Calculated properties

Calculations on ordered CdS₀.₅Se₀.₅ [Pmn2₁] with HSE06@PBE yield a calculated lowest direct band-gap energy E_dir of 1.520 eV.
Calculations on the neutral S_W defect (next to 3 S and 3 Te) in ordered WS₁.₅Te₀.₅ [P3m1] (24-atom cell) with PBE+D3(BJ) yield an average outward displacement of the defect's nearest neighbors of 0.074 Å and a greatest distance moved by any host atom of 0.117 Å.
Calculations on TiTaC [P3m1] with PET-OMat-S (machine-learned potential) (remark: doubtful: the cell is unstable against strain in DFT) yield a bulk modulus B_0 of 182 GPa.
Calculations on Al₆AsPN₄ [Cm] with GGA-PBE yield an orientationally averaged effective hole mass (harmonic average) of 0.978 m_e and an excess enthalpy over a mechanical mixture of Cmc21 Al₃PN₂ and Cmc21 Al₃AsN₂ of 1.880 meV per atom.
Calculations on the (11-20) surface of GaAlSb2 [R3m] (4.4 Å film) with GGA-PBE yield a calculated band gap of 1.2 eV.
With LAK, we obtain for a (11-20) film of CdHgTe2 (about 9 Å thick ({110} on the underlying cubic axes), with Se for the outermost Te) a VBM depth below vacuum of 5.5 eV.
With PBE+D3, we obtain for a (110)-oriented surface of aluminum nitride [F4̄3m] (12.4 Å film) a VBM depth below vacuum of 5.7 eV. As measured, AlN (P63mc) has an ionisation energy of 9.5 eV (air-exposed epitaxial film, unchanged after sputter and anneal, synchrotron ARUPS).
Calculations on the P_Si defect (site 4 of 4) in SnGe₇Si₄ [Cm] (25% P) with GGA-PBE yield a unit cell dimension a of 15.01 Å, a unit-cell parameter b of 4.124 Å, a lattice constant c of 9.534 Å, an average bond length at the dopant site (4 nearest neighbors) of 2.434 Å and an atomic volume change ΔΩ/Ω_0 of 0.127 %.